DFT (r2SCAN) predicts that InGaZnO4 (R3m) with Hf on 25% of the Zn sites (3.1×10²¹ cm⁻³) (crystal with Ga and Zn in separate layers, periodic array of neutral dopants, at the undoped r2SCAN lattice, no spin-orbit coupling) (remark: the same calculation in HSE06 missed its lab check) has a calculated host band gap change from the same number of free electrons alone (jellium countercharge, no dopant atoms) of -0.028 eV, an optical bandgap increase of the undoped host with as many excess electrons in a homogeneous neutralizing background of 2.698 eV, an electron optical effective mass (undoped host, same electron concentration, jellium background) of 0.786 m_e and an unscreened plasma energy ħω_p of the undoped host at the same electron density in jellium of 3.28 eV. r2SCAN on r2SCAN+rVV10 geometries predicts that 2H-MoSe2 (P63/mmc) with Nb on 3.12% of the Mo sites (5.0×10²⁰ cm⁻³) (bulk layered crystal, periodic array of neutral dopants, at the undoped r2SCAN+rVV10 lattice, no spin-orbit coupling) (remark: the same calculation in HSE06 missed its lab check) has a calculated band gap change of the undoped host at the same hole concentration in a jellium background of 0.007 eV. TASK on r2SCAN geometries gives zinc-blende SiC (3C, F-43m) with 6.25% Bi substitution on the C sublattice (3.0×10²¹ dopants/cm³) (regularly spaced neutral dopants, constrained to the pristine r2SCAN cell, no SO coupling) (remark: the same calculation in HSE06 missed its lab check) a calculated host band gap change from the same number of free electrons alone (jellium countercharge, no dopant atoms) of -0.087 eV, an electron optical effective mass (undoped host, same electron concentration, jellium background) of 0.382 m_e and an unscreened plasma energy ħω_p of the undoped host at the same electron density in jellium of 3.30 eV. DFT (r2SCAN) predicts that SiGe (F-43m) with Sb on 1.56% of the Si sites (3.7×10²⁰ cm⁻³) (ordered alloy, periodic array of neutral dopants, at the undoped r2SCAN lattice, no spin-orbit coupling) (remark: the same calculation in HSE06 missed its lab check) has a calculated host band gap change from the same number of free electrons alone (jellium countercharge, no dopant atoms) of -0.004 eV, an electron optical effective mass (undoped host, same electron concentration, jellium background) of 0.333 m_e and an unscreened plasma energy ħω_p of the undoped host at the same electron density in jellium of 1.23 eV. TASK on r2SCAN geometries gives GaAs (F-43m) with 6.25% of the As atoms replaced by Te (1.4×10²¹ cm⁻³) (regularly spaced neutral dopants, constrained to the pristine r2SCAN cell, no SO coupling) (remark: the same calculation in HSE06 missed its lab check) a calculated host band gap change from the same number of free electrons alone (jellium countercharge, no dopant atoms) of -0.020 eV. TASK on r2SCAN geometries predicts that heavily doped GaAs (F-43m) with 1.56% substitution of As by C ([C] = 3.4×10²⁰ cm⁻³) (regularly spaced neutral dopants, constrained to the pristine r2SCAN cell, no SO coupling) (remark: the same calculation in HSE06 missed its lab check) has a calculated band gap change of the undoped host at the same hole concentration in a jellium background of 0.004 eV, an absorption-edge upshift ΔE (undoped host + jellium, same hole concentration p) of 0.288 eV, a hole optical effective mass (undoped host, same hole concentration, jellium background) of 0.385 m_e and a ħω_p (unscreened, undoped host with jellium background, equal hole density) of 1.11 eV. TASK on r2SCAN geometries predicts that As-doped Si (Fd-3m, 9.2×10²⁰ cm⁻³, 1.85 at.% substitutional As) (regularly spaced neutral dopants, constrained to the pristine r2SCAN cell, no SO coupling) (remark: the same calculation in HSE06 missed its lab check) has a calculated host band gap change from the same number of free electrons alone (jellium countercharge, no dopant atoms) of -0.021 eV, an electron optical effective mass (undoped host, same electron concentration, jellium background) of 0.352 m_e and an unscreened plasma energy ħω_p of the undoped host at the same electron density in jellium of 1.90 eV. r2SCAN on r2SCAN+rVV10 geometries predicts that 2H-MoTe2 (P63/mmc) with Nb on 12.5% of the Mo sites (1.6×10²¹ cm⁻³) (bulk layered crystal, periodic array of neutral dopants, at the undoped r2SCAN+rVV10 lattice, no spin-orbit coupling) (remark: the same calculation in HSE06 missed its lab check) has a calculated band gap change of the undoped host at the same hole concentration in a jellium background of 0.011 eV. DFT (r2SCAN) predicts that Ga-doped Si (Fd-3m, 2.3×10²⁰ cm⁻³, 0.463 at.% substitutional Ga) (regularly spaced neutral dopants, constrained to the pristine r2SCAN cell, no SO coupling) (remark: the same calculation in HSE06 missed its lab check) has a calculated band gap change of the undoped host at the same hole concentration in a jellium background of 0.005 eV, a hole optical effective mass (undoped host, same hole concentration, jellium background) of 0.333 m_e and a ħω_p (unscreened, undoped host with jellium background, equal hole density) of 0.975 eV. HSE06 on r2SCAN geometries predicts that R3m InGaZnO₄ with 25% of the Zn atoms replaced by La (3.1×10²¹ cm⁻³) (crystalline, Ga and Zn in distinct layers, ordered neutral dopants, lattice constants fixed at pristine r2SCAN values, SOC neglected) (remark: this method missed its lab check) has a calculated host band gap change from the same number of free electrons alone (jellium countercharge, no dopant atoms) of -0.244 eV, an optical bandgap increase of the undoped host with as many excess electrons in a homogeneous neutralizing background of 1.878 eV, an electron optical effective mass (undoped host, same electron concentration, jellium background) of 0.610 m_e and an unscreened plasma energy ħω_p of the undoped host at the same electron density in jellium of 2.63 eV. TASK on r2SCAN geometries predicts that heavily doped InP (F-43m) with 3.12% substitution of P by S ([S] = 6.1×10²⁰ cm⁻³) (neutral dopant repeated periodically, cell clamped at the dopant-free r2SCAN+rVV10 lattice, SO coupling ignored) (remark: the same calculation in HSE06 missed its lab check) has a calculated host band gap change from the same number of free electrons alone (jellium countercharge, no dopant atoms) of -0.022 eV. LAK on r2SCAN geometries predicts that SiGe (F-43m) with 6.25% of the Si atoms replaced by Bi (1.5×10²¹ cm⁻³) (chemically ordered alloy, periodic neutral impurities, r2SCAN lattice of the undoped host, spin-orbit coupling neglected) (remark: the same calculation in HSE06 missed its lab check) has a calculated host band gap change from the same number of free electrons alone (jellium countercharge, no dopant atoms) of -0.008 eV. HSE06 on r2SCAN geometries gives heavily doped SiGe (F-43m) with 3.12% substitution of Si by In ([In] = 7.3×10²⁰ cm⁻³) (chemically ordered alloy, periodic neutral impurities, r2SCAN lattice of the undoped host, spin-orbit coupling neglected) (remark: this method missed its lab check) a calculated band gap change of the undoped host at the same hole concentration in a jellium background of -0.006 eV, a hole optical effective mass (undoped host, same hole concentration, jellium background) of 0.321 m_e and a ħω_p (unscreened, undoped host with jellium background, equal hole density) of 1.77 eV. TASK on r2SCAN geometries gives InAs (F-43m) with Sn on 6.25% of the In sites (1.1×10²¹ cm⁻³) (periodic array of neutral dopants, at the undoped r2SCAN+rVV10 lattice, no spin-orbit coupling) (remark: the same calculation in HSE06 missed its lab check) a calculated host band gap change from the same number of free electrons alone (jellium countercharge, no dopant atoms) of -0.037 eV. HSE06 on r2SCAN geometries gives Ge (Fd-3m) with As on 0.781% of the Ge sites (3.4×10²⁰ cm⁻³) (periodic array of neutral dopants, at the undoped r2SCAN lattice, no spin-orbit coupling, conduction band edge taken at L) (remark: this method missed its lab check; the band edge that is followed isn't the host's outermost in this method) a calculated host band gap change from the same number of free electrons alone (jellium countercharge, no dopant atoms) of -0.015 eV. TASK on r2SCAN geometries predicts that hexagonal SiC (4H, P6₃mc) with 1.0×10²¹ Sb atoms/cm³ occupying 2.08% of the Si positions (r2SCAN cell dimensions of the dopant-free crystal, periodic neutral dopants, h site 4-fold coordinated by C, local point group 3m, spin-orbit effects excluded) (remark: the same calculation in HSE06 missed its lab check; another form is close in energy, and other methods may prefer it) has a calculated host band gap change from the same number of free electrons alone (jellium countercharge, no dopant atoms) of -0.026 eV, an electron optical effective mass (undoped host, same electron concentration, jellium background) of 0.417 m_e and an unscreened plasma energy ħω_p of the undoped host at the same electron density in jellium of 1.83 eV.